First-principles data

When tBuCOOH adsorbed on bare Ru(0001) (coverage 0.99 per nm², intact) is calculated with r2SCAN+rVV10, the shortest bond from adsorbate O to surface Ru is 2.13 Å, the largest change in C-O bond length on adsorption is -0.048 Å, the largest change in O-H bond length on adsorption is 0.036 Å and the largest change in C-C bond length on adsorption is -0.010 Å.
When O2 adsorbate on a clean RuO2(110) substrate (intact molecule, surface coverage 0.85 nm^-2) is calculated with RPBE (remark: the slab's magnetism is unchecked), the shortest bond from adsorbate O to surface Ru is 2.05 Å.